Computed values

[DD-PBE0 on HSE06 geometries] MgO (Fm-3m), nickel atom occupying a magnesium lattice site (Ni_Mg), charge -1, spin 1/2, about D2h symmetry: summed spin population Σρ(Mg) = -0.01 electrons, summed spin population Σρ(Ni) = 0.96 electrons, summed spin population Σρ(O) = 0.05 electrons